formula  space group  case  theory  result
monoclinic CuIn₂Sn₂  C2/c, no. 15  +1% isotropic strain within the (100) plane  PBEsol  first-shell Sn bond distance (max.) 2.726 Å; strain component in the direction normal to (100) -0.727 %
SnGeO2  Cmc21  at 1.5 GPa  rev-vdW-DF2  first-shell Sn bond distance (max.) 2.445 Å; volumetric change -4.614 %
orthorhombic AuCuSn₈  C222, no. 21  -  r²SCAN  first-shell Sn bond distance (max.) 3.139 Å
Co3Cu3Sn2  Amm2  -1.5% biaxial strain in the (001) plane  PBEsol  first-shell Sn bond distance (max.) 2.716 Å; strain component in the direction normal to (001) 1.652 %